DFT results

β-Si3N4(0001) with 6.0 NH2 and 6.0 NH per nm², etch step (*N)2(*NH)Si(OH) + HCl(g) → (*N)2(*NH)SiCl + H2O(g) (HCl replacing OH), 1.50 nm² cell
functional: transition-state theory on HSE06-D3(BJ)//r2SCAN+rVV10
remark: r2SCAN+rVV10 missed its lab check on barriers; a higher saddle may lie on the way; a proton is already shared or passed in the adsorbed state
log₁₀[k(25 °C)/s⁻¹] for reaction from the adsorbed complex: -28.2
log₁₀[k(250 °C)/s⁻¹] for reaction from the adsorbed complex: -10.3
log₁₀[k(600 °C)/s⁻¹] for reaction from the adsorbed complex: -0.8

α-cristobalite SiO2(101) surface with a single-silanol density of 4.9 nm⁻², reaction O-V(NEtMe)3* → O-VH(NEtMe)2* + MeN=CHMe (β-hydride elimination; following O-H* + V(NEtMe)4 → O-V(NEtMe)3* + HNEtMe; the grafted V is bonded to one O of the surface), periodic surface cell, 1.63 nm²
functional: transition-state theory on rev-vdW-DF2//r2SCAN+rVV10
remark: not checked against measurements; the products lie above the transition state
base-10 logarithm of the barrier-crossing rate constant in s⁻¹ at 100 °C: -9.0
base-10 logarithm of the barrier-crossing rate constant in s⁻¹ at 200 °C: -4.5
base-10 logarithm of the barrier-crossing rate constant in s⁻¹ at 300 °C: -1.5
base-10 logarithm of the barrier-crossing rate constant in s⁻¹ at 400 °C: 0.6